Simulation summary

am-InGaZnO4, O atom (bonded to 1 In, 1 Ga and 2 Zn; to 2 In and 2 Zn without the defect; 1.90 Å from the defect) at an O vacancy (charge 0; the missing O was bonded to 2 In, 1 Ga and 1 Zn; nearest metals In at 1.9 Å, Zn at 2.0 Å, Ga at 2.0 Å, In at 2.1 Å and Zn at 3.3 Å) | LAK on r2SCAN geometries (remark: such values missed their lab check; a learned potential made the glass) | electric quadrupole coupling constant C_Q of the O-17 nucleus 2.84 MHz